First-principles data

bare tetragonal SrTiO3(001), SrO-ended, ordered monolayer of the carboxylic acid C11H5F17O2 (R-COOH → RCOO* + H*, R = 1H,1H,2H,2H-perfluorodecyl, H* on a surface anion) / optB88-vdW on rev-vdW-DF2 geometries (remark: this kind of calculation missed its lab check) / packing density with the lowest energy per molecule among 1.65, 2.2 and 3.3 1.65 molecules/nm²
bare Ta(110), ordered monolayer of the sulfonic acid C8H18O3S (R-SO3H → RSO3* + ½ H2, R = octyl) / BEEF-vdW on rev-vdW-DF2 geometries (remark: this kind of calculation missed its lab check) / packing density with the lowest energy per molecule among 3.72, 4.35 and 5.21 3.72 molecules/nm²
hydroxylated rutile SnO2(110), with 4.7 terminal OH and 4.7 bridging OH per nm², ordered monolayer of the silanetriol C12H28O3Si (O-H* + R-Si(OH)3 → O-Si(OH)2R* + H2O, R = dodecyl) / r2SCAN+rVV10 on rev-vdW-DF2 geometries (remark: this kind of calculation missed its lab check; sensitive to the slab's thickness; the silanes aren't cross-linked; at one density or more, includes a rearrangement of the surface) / surface coverage giving the lowest energy per molecule, out of 3.11 and 4.66 3.11 molecules/nm²
bare (110) surface of NiAl, ordered monolayer of the thiol C12H26S (R-SH → RS* + ½ H2, R = dodecyl) / rev-vdW-DF2 (remark: this kind of calculation missed its lab check) / surface coverage giving the lowest energy per molecule, out of 3.46 and 4.33 3.46 molecules/nm²
bare Al(111) substrate, ordered monolayer of the carboxylic acid C13H26O2 (R-COOH → RCOO* + ½ H2, R = dodecyl) / rev-vdW-DF2 (remark: this kind of calculation missed its lab check) / packing density with the lowest energy per molecule among 3.63, 4.15 and 4.84 4.15 molecules/nm²
clean monoclinic ZrO2(001), ordered monolayer of the thiol C8H18S (R-SH → RS* + H*, R = octyl, H* on a surface anion) / rev-vdW-DF2 (remark: this kind of calculation missed its lab check; at one density or more, includes a rearrangement of the surface) / surface coverage giving the lowest energy per molecule, out of 2.48 and 3.73 3.73 molecules/nm²
Si(111), with one OH on each top Si atom, ordered monolayer of the aminosilane C22H49NSi (O-H* + R-SiMe2(NMe2) → O-SiMe2R* + HNMe2, R = octadecyl) / optB88-vdW on rev-vdW-DF2 geometries (remark: this kind of calculation missed its lab check) / packing density with the lowest energy per molecule among 2.23, 2.61 and 3.13 2.61 molecules/nm²
bare (110) surface of RuO2, ordered monolayer of the carboxylic acid C7H6O2 (R-COOH → RCOO* + H*, R = phenyl, H* on a surface anion) / BEEF-vdW on rev-vdW-DF2 geometries (remark: this kind of calculation missed its lab check; r2SCAN+rVV10's magnetism here may be an artefact; at one density or more, not every molecule is bonded to the surface; at one density or more, protons moved, so the layer isn't quite the equation's product; at one density or more, without spin, though the layer may be magnetic) / packing density with the lowest energy per molecule among 2.55, 3.4 and 5.1 2.55 molecules/nm²
bare Au(111) substrate, ordered monolayer of the sulfonic acid C6H6O3S (R-SO3H → RSO3* + ½ H2, R = phenyl) / rev-vdW-DF2 (remark: this kind of calculation missed its lab check; without the herringbone reconstruction) / packing density with the lowest energy per molecule among 3.43, 3.92 and 4.58 4.58 molecules/nm²
bare (10-10) surface of GaN, ordered monolayer of the carboxylic acid C12H25NO2 (R-COOH → RCOO* + H*, R = 11-aminoundecyl, H* on a surface anion) / r2SCAN+rVV10 on rev-vdW-DF2 geometries (remark: this kind of calculation missed its lab check) / packing density with the lowest energy per molecule among 2.43, 3.04 and 4.06 3.04 molecules/nm²
bare W(110), ordered monolayer of C6H6O (R-OH → RO* + ½ H2, R = phenyl) / optB88-vdW on rev-vdW-DF2 geometries (remark: this kind of calculation missed its lab check; at one density or more, a ring has leant over, and binds through its carbons) / packing density with the lowest energy per molecule among 3.54, 4.04 and 4.72 4.04 molecules/nm²
wurtzite ZnO, clean (10-10) surface, ordered monolayer of the thiol C11H25NS (R-SH → RS* + H*, R = 11-aminoundecyl, H* on a surface anion) / optB88-vdW on rev-vdW-DF2 geometries (remark: this kind of calculation missed its lab check) / packing density with the lowest energy per molecule among 2.98, 3.98 and 4.47 2.98 molecules/nm²
bare Rh(111) substrate, ordered monolayer of the thiol C11H24S (R-SH → RS* + ½ H2, R = undecyl) / BEEF-vdW on rev-vdW-DF2 geometries (remark: this kind of calculation missed its lab check) / packing density with the lowest energy per molecule among 4.02, 4.6 and 5.36 4.02 molecules/nm²
bare Re(0001) substrate, ordered monolayer of the phosphonic acid C12H27O3P (R-PO(OH)2 → RPO3H* + ½ H2, R = dodecyl) / r2SCAN+rVV10 on rev-vdW-DF2 geometries (remark: this kind of calculation missed its lab check) / packing density with the lowest energy per molecule among 3.81, 4.36 and 5.08 4.36 molecules/nm²
bare β-Ga2O3(010), ordered monolayer of the carboxylic acid C13H26O2 (R-COOH → RCOO* + H*, R = dodecyl, H* on a surface anion) / BEEF-vdW on rev-vdW-DF2 geometries (remark: this kind of calculation missed its lab check) / packing density with the lowest energy per molecule among 1.46, 2.91 and 4.37 1.46 molecules/nm²
bare Pt(111), ordered monolayer of the sulfonic acid C6H6O3S (R-SO3H → RSO3* + ½ H2, R = phenyl) / optB88-vdW on rev-vdW-DF2 geometries (remark: this kind of calculation missed its lab check; at one density or more, includes a rearrangement of the surface) / packing density with the lowest energy per molecule among 3.75, 4.28 and 5 5.00 molecules/nm²